Computed values

Q: What does HSE06+BSE give for monoclinic Sr2LuAsO6 (No. 12) (remark: doubtful)?
A: The electron–hole binding energy of the lowest direct excitonic state is 0.720 eV and the refractive index n at 589 nm with electron-hole interaction is 2.004.